ferroelectric Pca2_1 Hf0.5Zr0.5O2(001) film sandwiched between W(110) electrodes under short-circuit conditions, 8 cation planes thick, ordered alloy, bcc W strained to fit the film, abrupt single-domain model, polarization counted from cubic fluorite, with Hf in place of all the outermost cations at its top interface, at the bottom electrode by r²SCAN+rVV10 (remark: this method missed its lab check; includes any change in the interface's bonding) -> change in the electron barrier on polarization switching (pointing away from the electrode minus toward it) -0.53 eV, effective screening length -0.039 Å
zero-bias junction of FE ZrO2(001) (Pca2_1) with Ti-terminated TiN(111) on both sides, 8 cation planes thick, rock-salt TiN strained to fit the film, abrupt single-domain model, polarization counted from cubic fluorite, with 1/2 O added and 1/2 H added for each outermost cation at its top interface, at the top electrode by r²SCAN+rVV10 (remark: this method missed its lab check; a band edge is near the Fermi level in r2SCAN+rVV10, so carriers may spill into the film; electrons in the film probably pin an interface's barrier; includes any change in the interface's bonding) -> change in the electron barrier on polarization switching (pointing away from the electrode minus toward it) 0.13 eV
ferroelectric Pca2_1 Hf0.5Zr0.5O2(001) film sandwiched between Mo(110) electrodes under short-circuit conditions, 8 cation planes thick, ordered alloy, bcc Mo strained to fit the film, abrupt single-domain model, polarization counted from cubic fluorite, with Al in place of the metal of the electrode's first plane at its top interface, at the bottom electrode by RPBE on r²SCAN+rVV10 geometries (remark: the same calculation in r2SCAN+rVV10 missed its lab check; an electrode reconstructed; includes any change in the interface's bonding) -> change in the electron barrier on polarization switching (pointing away from the electrode minus toward it) -0.03 eV